| Formula | Space group | Theory | Bulk modulus B_0 [GPa] |
|---|---|---|---|
| CoLa3Ge3 | Imm2 | DFT-r2SCAN | 67 |